formula, symmetry, case, theory, remark, result
Ti3NiSi4, Pm, +0.5% uniaxial strain along [010], LDA, -, "density of states within about 0.2 eV of the Fermi level 0.483 states/eV per atom; energy relative to the unstrained cell 0.046 meV/atom; uniaxial stress, positive in tension 0.317 GPa"
GeSi3C3Sn, P3m1, -, GFN1-xTB (tight binding), -, volume 14.1 Å³/atom
2H-WS2, P63/mmc, -1.5% biaxial strain in the (0001) plane, r2SCAN+rVV10, -, mean electron effective mass 0.50 m_e
ZrSc5N6, C2/m, -, PBE, -, density 4.768 g/cm³; mean distance to the nearest neighbour 2.255 Å; lattice constant a 5.546 Å; lattice constant b 9.606 Å; lattice constant c 5.546 Å; β of the conventional cell 109.4 °
CoPt2NiAl4, Amm2, -, PET-OMat-S (machine-learned potential), -, volume 13.4 Å³/atom
NbWV2S8, P-6m2, spins ferromagnetic, rSCAN, -, net magnetic moment 0.15 μB/atom
NaGe3, Pm-3m, -, PBEsol, without LO-TO splitting, highest zone-center phonon frequency 230 cm-1
SrTaTe3, P63/mmc, -, PET-OMat-S (machine-learned potential), -, lowest optical phonon at the zone centre (negative if imaginary) -48.33 cm⁻¹
ordered AlP0.5As0.5, P-4m2, -, GFN1-xTB (tight binding), -, energy relative to the Cm structure -5.59 meV/atom
Sn2ZnS3, P3m1, -, LDA, -, theoretical band gap 0.96 eV
ordered AlP0.25As0.25Sb0.5, Pm, -, LDA, -, mean electron effective mass 0.29 m_e
ScMn2AlC, P4/mmm, no spin, LDA, -, volume 12.1 Å³/atom